GaGeSb (space group R-3m) by PET-OMAD-S (machine-learned potential) => cell volume per atom 26.8 Å³/atom
trigonal Ba$_3$NbO$_9$SrTa (space group P3m1) by BEEF-vdW => formation enthalpy -3.05 eV atom⁻¹
tetragonal Cu$_3$In$_2$PdZr$_2$ (space group P$\bar{4}$m2) by HSE (remark: doubtful: it includes the strain energy of another functional's geometry) => formation enthalpy -0.47 eV atom⁻¹
SrCuGe (space group P63/mmc), -0.8% biaxial strain in the (11-20) plane by GGA-PBEsol => lowest q = 0 optical phonon frequency ν$_{opt}$ (minus sign if imaginary) 70.04 1/cm
tetragonal AlAsGaN (space group P$\bar{4}$m2) by GGA-PBEsol => elastic Debye temperature θ$_D$ 425.8 K
tetragonal magnesium boronitride (Mg$_3$BN$_3$) (space group P4/mmm), -3% biaxial strain in the (001) plane by GGA-PBEsol (remark: doubtful: two programs disagree under PBEsol) => phonon thermal conductivity along the c-axis at 300 K 15.54 W m⁻¹ K⁻¹
cubic Bi$_3$In$_4$Sb (space group P$\bar{4}$3m) by DFT-LDA => excess enthalpy over a mechanical mixture of F$\bar{4}$3m InSb and F$\bar{4}$3m InBi 3.701 meV/atom, maximum zone-centre phonon frequency ω$_{max}$ of the modelled cell 166.5 1/cm
tetragonal AlIn$_2$Y (space group P4/mmm) by PET-OMAD-S (machine-learned potential) => formation enthalpy -0.44 eV atom⁻¹
orthorhombic ordered YSc$_{0.5}$In$_{0.5}$N$_2$ (space group Pmm2) by GGA-PBEsol => lowest q = 0 optical phonon frequency ν$_{opt}$ (minus sign if imaginary) 103.5 1/cm
LuNbO4 (space group C2/m) by r²SCAN => cell volume per atom 14.8 Å³/atom
hexagonal CMo$_2$Zr (space group P6$_3$/mmc) by r²SCAN => density of states N(E) averaged over approximately E$_F$ ± 0.2 eV 0.695 states/eV per atom
TiPtCoAl (space group F-43m) by PET-OMat-S (machine-learned potential) (remark: not the ground state) => VRH shear modulus G 67.43 GPa, E$_{VRH}$ 178.9 GPa, elastic stiffness c11 224.1 GPa, elastic stiffness c12 146.3 GPa, elastic stiffness c44 97.40 GPa, ν$_H$ 0.327
hexagonal Co$_2$NiSn$_2$ (space group P$\bar{6}$m2) by GGA-PBEsol (remark: not the ground state) => cell volume per atom 15.0 Å³/atom
AlNO4 (space group I-4) by GGA-PBEsol => calculated energy gap 5.82 eV
cubic AgPdSc$_2$ (space group Fm$\bar{3}$m) by PBEsol+SOC => density of states N(E) averaged over approximately E$_F$ ± 0.2 eV 0.807 states/eV per atom
tetragonal ordered Mg$_{0.2}$Hg$_{0.8}$Se$_{0.4}$Te$_{0.6}$ (space group I$\bar{4}$m2) by GGA-PBEsol (remark: without LO-TO splitting) => highest Γ-point phonon frequency 269 1/cm